We ran hybrid DFT (HSE06) on a C-on-Si substitution in β-silicon nitride (charge -1, spin 1/2, about C1 symmetry, nucleus: Si with 4 N at 1.72 to 1.74 Å, 2.52 Å from the atom with the most spin) (remark: this charge is never the stable one; the isotropic part lacks core polarization) and found that its ²⁹Si isotropic hyperfine coupling constant is -62.7 MHz and its anisotropic part b of the silicon-29 hyperfine interaction (where A∥ = a + 2b) is -3.48 MHz.
When the Pt interstitial in 4H-silicon carbide (spin state with total moment 0 μB for defect charge +2 and 1 μB for defect charge +1) is calculated with HISS (remark: from an extrapolated curve; such barriers missed their lab check, and real ones can be far lower), the hole capture barrier Eb (classical, CCD, initial charge state q = +1) is 0.01 eV.
We ran DFT (r2SCAN) on interstitial O in amorphous In-Ga-Zn oxide (In:Ga:Zn = 5:1:3) (at a site where it rests at charge 0 as a peroxide ion, with O bonded to Zn at 2.03 Å, In at 2.18 Å, In at 2.65 Å, and O bonded to In at 2.10 Å, In at 2.16 Å) (remark: a learned potential made the glass; not checked against measurements, and a related check on crystals missed; the RPA puts such levels lower in energy; one site in one model) and found that its (0/-2) CTL below the CBM is 0.51 eV.
When rutile-structured TiO2 with Ti-site co-substitution of 1 Al and 1 Ta per 8-f.u. supercell (lowest in energy of the arrangements tried, relaxed to σij = 0, Cm space group, indexed on the ideal rutile cell with a ≤ b) is calculated with DFT (LDA) (remark: the same calculation in PBEsol on the r2SCAN+rVV10 structure missed its lab check), the ε∞,aa is 6.57, the bb component of the electronic dielectric tensor is 6.57 and the high-frequency relative permittivity parallel to the c axis is 7.57.
When the reaction CFClI(g) + e⁻ → CClI(g) + F⁻(g) is calculated with r²SCAN-D4//ωB97X-D3(BJ) (remark: not checked against measurements), the thermochemical threshold Eth(0 K) is 1.16 eV.
When aluminum–silicon co-doped tetragonal ZrO2 (P42/nmc), on 12.5% and 6.25% of cation sites respectively, with 3.12% of O sites vacant as compensation (unstressed, disorder represented by a single Zr26Al4Si2O62 quasirandom cell) is calculated with HSE06 on r²SCAN+rVV10 geometries (remark: not checked against measurements), the calculated VBM–CBM gap (counting any defect levels) is 5.41 eV.
We ran r²SCAN+rVV10//rev-vdW-DF2 on HCl* → Cl* + H* on Cu(111) (remark: the same calculation in rev-vdW-DF2 missed its lab check) and found that its transition-state energy relative to the adsorbed reactant is 0.10 eV and its transition-state energy referenced to the vapour-phase reactant is -0.15 eV.
We ran HSE06 + Boltzmann transport with a constant mean free path on trigonal YAl2Si2 (P-3m1, no. 164) (structure optimized with r2SCAN) (remark: the same calculation in r2SCAN missed its lab check; so anisotropic that a polycrystal's value can lie far from the mean) and found that its ordinary RH at 295 K (H ∥ a, low-field limit, negative if electron-like) is -8.19 ×10⁻¹⁰ m³/C, its ordinary weak-field Hall coefficient at 295 K with the field along the c axis (negative for electron-like carriers) is -2.74 ×10⁻¹⁰ m³/C and its directional mean of the ordinary Hall coefficient for ωcτ ≪ 1 at 295 K (RH < 0 for electrons) is -6.37 ×10⁻¹⁰ m³/C.